Calculated properties

Crystal & Case & Method & Remark & Ga 2p core-level binding energy shift relative to the Ga average in the defect-free film [eV] \\
\hline
underdense amorphous InGaZnO$_{4}$ of density 4.75 g/cm³ & Ga atom (neighbours O at 1.83, 1.84 and 1.84 Å; H at 1.60 Å; nearest metal Zn at 2.94 Å; 1.6 Å from the defect) at an O vacancy holding one H (charge -1; as H on metal; the missing O was bonded to 1 Ga and 3 Zn; nearest metals Ga at 1.7 Å, Zn at 1.8 Å, Zn at 2.1 Å, Ga at 3.7 Å and In at 3.7 Å) & LAK ΔSCF on r²SCAN geometries & not checked against measurements; a learned potential made the glass; it may ionize in a larger cell; metals trap two of the electrons, and in HSE06 such forms are almost never as stable as charge +1; without the cell's charged background, about 0.2 eV higher per unit of positive charge & 0.07 \\